First-principles data

* zinc-blende GaSb (F-43m), Te on Sb's site, charge +1, atom: Ga with 3 Sb at 2.64 to 2.65 Å and 1 Te at 2.76 Å, 2.8 Å from the defect: r2SCAN ground-state q_Bader(Ga) 0.37 e, change in Ga Bader charge relative to the perfect crystal 0.06 e
* pristine (010) facet of β-phase Ga2O3, surface Ga atom (bonded to 4 O; 0.1 Å below the adsorbate-free surface's top heavy atom; one of 2 alike) beside reacted SiHMe3 (split into C3H9Si (on O) and H (on Ga)), coverage 0.73 per nm²: r2SCAN on r2SCAN+rVV10 geometries (remark: the surface is metastable, as it has a lower form; other products may be lower) ground-state partial charge on Ga from Bader analysis 1.90 e, Bader charge of Ga with the core hole (hole charge included) 2.29 e, spread of initial-state Ga 2p3/2 binding-energy shifts over like sites (maximum minus minimum) 0.09 eV
* zinc-blende gallium phosphide (F-43m), complex of a P monovacancy and a Mg-for-Ga substitution, charge -2: r2SCAN mean QTAIM charge q(Ga) of 4 atoms 4.1 Å from the centre of the defect 0.79 e, Bader atomic charge at a single P site (distance to defect centre: 4.4 Å) -0.80 e, mean QTAIM charge q(P) of 2 atoms 4.6 Å from the centre of the defect -0.80 e
* hydroxylated wz-ZnO(0001) (5.6 μ-OH nm⁻²), Ga atom (in C2H7GaNO; bonded to O and N, and to 2 O of the surface) of the adsorbed product of the step O-Ga(NMe2)2* + H2O → O-Ga(NMe2)(OH)* + HNMe2 (earlier: Ga(NMe2)3 monomer binds at O-H and loses NMe2 as HNMe2), coverage 0.92 per nm²: r2SCAN on r2SCAN+rVV10 geometries (remark: the slab has an unscreened polarization field; the product may have lower forms) ground-state partial charge on Ga from Bader analysis 1.82 e, Bader charge of Ga with the core hole (hole charge included) 2.19 e, adsorbate Bader electron gain in the core-hole state (overstates charge transfer) 0.37
* ZB gallium arsenide, complex of a Te-for-As substitution and a N-for-As substitution, charge +1: r2SCAN Bader atomic charge at a single Ga site (distance to defect centre: 1.4 Å) 0.87 e, mean QTAIM charge q(Ga) of 2 atoms 2.9 Å from the centre of the defect 0.87 e, mean QTAIM charge q(Ga) of 2 atoms 3.4 Å from the centre of the defect 0.64 e, Bader atomic charge at a single Ga site (distance to defect centre: 3.9 Å) 0.85 e, mean QTAIM charge q(As) of 2 atoms 4.4 Å from the centre of the defect -0.67 e, Bader atomic charge at a single Ga site (distance to defect centre: 4.5 Å) 0.65 e